| Compound | Case | Method | ²⁵Mg NQCC [MHz] | N↑ − N↓ in the atom's Voronoi cell [electrons] |
|---|---|---|---|---|
| MgO (magnesium oxide) | Tc_Mg, charge +2, spin 3/2, about Oh symmetry, nucleus: Mg with 6 O at 2.05 to 2.15 Å, 3.04 Å from the atom with the most spin, mean of 12 alike | DD-PBE0 on HSE06 geometries | -2.13 | 0.001 |